[GGA-PBEsol] Tl2Cu2GeTe4 (Fmm2, orthorhombic), neutral vacant tellurium site (site 2 of 2), calculated in a cell of 36 atoms: theoretical gap between filled and empty levels = 0.000 eV